| Crystal | Space group | System | Method | Integrated spin density summed over all Al sites [electrons] | Integrated spin density summed over all Mg sites [electrons] | Integrated spin density summed over all N sites [electrons] | Integrated spin density summed over all Zn sites [electrons] |
|---|---|---|---|---|---|---|---|
| wurtzite AlN | P63mc | Mg on Al's site next to Zn on Al's site, charge 0, spin 1, about Cs symmetry | HSE06 | 0.00 | 0.01 | 1.89 | 0.10 |